Computed values

- LuSbO4 [I41/a]: r2SCAN formation energy -2.54 eV/atom